DFT results

reaction Al(C2H5)3Cl* + Rh(CO)2* → Al(C2H5)2Cl* + Rh(C2H5)(CO)2* on the Al/Rh-terminated RhAl(110) surface / RPBE//rev-vdW-DF2 (remark: only an estimate, as no saddle converged) / activation barrier with respect to the separately adsorbed reactants 0.55 eV